Computed values

According to DFT (r2SCAN), an Sr atom inserted into amorphous InGaZnO4 (defect charge +2, energetically preferred site of each cell, arithmetic mean over cells) (remark: this method missed its lab check; a learned potential made the glass) has a distance from Sr to its nearest atom of 2.39 Å.
At the DFT (r2SCAN) level, an extra Sr atom in fluorosilicate glass (SiOF) with 7% F (charge +2, mean over cells' lowest sites) (remark: this method missed its lab check; the glass is a bond-switching model) shows a distance from Sr to its nearest atom of 2.55 Å.